DFT results

| Crystal | Symmetry | System | Method | Remark | Result |
|---|---|---|---|---|---|
| Ta5Mo4 | I4/mmm | - | MS0 | - | calculated energy gap 0.0 eV |
| AuSbSnTe3(010) slab | P2_1/m | thickness t = 6.4 Å | HISS | - | calculated minimum direct band gap 1.013 eV |
| 1T-PtS2 | - | vanadium-for-platinum substitution, 25% V doping | rVV10 | doubtful: the moment doesn't fit the electron count, so bands are partly filled on this k-mesh | calculated energy gap between occupied and unoccupied states 0.000 eV |
| Nb3Ru | Pm-3n | tantalum-for-niobium substitution, on 1 of 24 sublattice sites | DFT-PBEsol | - | substitution energy -0.1 eV |
| palmierite-type Ba3Nb2O8 | R-3m | Ta substituting for Nb, 1 in 4 | AM05 | - | substitution energy -0.5 eV |
| GeO2(100) slab | Pnma | thickness t = 9.7 Å | DFT-PBEsol | - | ionization energy 7.0 eV |
| HfIrGa5 | P4/mmm | - | LAK | - | DOS within ~0.4 eV of E_F 0.333 states/eV per atom |
| PdSc | Pm-3m | silver-for-palladium substitution, 6.25% Ag doping | DFT-r2SCAN | - | unit-cell parameter a 3.302 angstrom; average of the 8 shortest interatomic distances from the doping site 2.899 angstrom; relative change in volume per atom 0.851 % |
| BiCa8Sb5 | I-4 | tin-for-antimony substitution (site 1 of 2), on 1 of 10 sublattice sites | DFT-r2SCAN | - | unit-cell parameter a 9.544 angstrom; unit-cell parameter c 9.464 angstrom; average of the 8 shortest interatomic distances from the doping site 3.404 angstrom; relative change in volume per atom 0.493 % |
| YRhPdIn | F-43m | (110) surface, 9.4 Å film | DFT-PBEsol | - | electron work function 3.7 eV |
| As2In4NP | P-42m | germanium-for-arsenic substitution, on 1 of 8 sublattice sites | DFT-PBEsol | - | substitution energy 1.1 eV |
| AgCrTe2(10-10) slab | R-3m | thickness t = 3.4 Å | MS1 | - | electron work function 5.0 eV |
| OSn2Zr6 | P4/mnc | neutral tin-on-zirconium antisite (14-fold site), 36-atom cell, chemical potentials of the pure elements | rev-vdW-DF2 | doubtful: it includes the strain energy of another functional's geometry | formation energy 1.2 eV |
| AgCuSnTe3 | P2_1/m | neutral tellurium-on-tin antisite, 24-atom cell, chemical potentials of the pure elements | DFT-PBEsol | - | formation energy 0.5 eV |
| GeRuSi | P4/nmm | - | r2SCAN-L | - | DOS within ~0.2 eV of E_F 0.293 states/eV per atom |
| ordered La4Ge2.5Sn0.5 | I-4 | neutral lanthanum-site vacancy (3-fold site), periodic cell with 28 atoms | DFT-r2SCAN | - | average outward breathing displacement of the defect's nearest neighbours 0.255 angstrom; maximum host-atom displacement 0.691 angstrom |
| AlZn | P4/mmm | magnesium-for-zinc substitution, on 1 of 16 sublattice sites | r2SCAN+SOC | doubtful: it includes the strain energy of another functional's geometry | substitution energy 0.0 eV |
| GeMnTa(10-10) slab | P-62m | thickness t = 22.2 Å | DFT-PBEsol | - | electron work function 4.3 eV |
| AgGaSTe | I2_12_12_1 | - | DFT-r2SCAN | - | calculated max. energy gap near E_F 1.060 eV; calculated energy gap between occupied and unoccupied states 1.060 eV |
| O8W2Zr | Pmn2_1 | - | DFT-HSE06 | - | unit-cell parameter a 5.917 angstrom; b-axis lattice constant 7.316 angstrom; unit-cell parameter c 9.202 angstrom |
| Pd2Zn2Zr | P4/mbm | - | BEEF-vdW | doubtful | DOS within ~0.2 eV of E_F 0.633 states/eV per atom |
| CaMg8Rh4 | C2/m | neutral rhodium interstitial, periodic cell with 26 atoms | MGGAC | - | DOS within ~0.4 eV of E_F 0.474 states/eV per atom |
| Al5GaN6 | P3m1 | neutral nitrogen-site vacancy (site 2 of 6), periodic cell with 48 atoms | optB86b-vdW | - | calculated max. energy gap near E_F 2.551 eV; calculated energy gap between occupied and unoccupied states 0.000 eV |
| Al6As3P2Sb | P3m1 | germanium-for-arsenic substitution (site 3 of 3), on 1 of 9 sublattice sites | DFT-r2SCAN | - | unit-cell parameter a 4.000 angstrom; unit-cell parameter c 19.99 angstrom; average of the 4 shortest interatomic distances from the doping site 2.436 angstrom; relative change in volume per atom -0.002 % |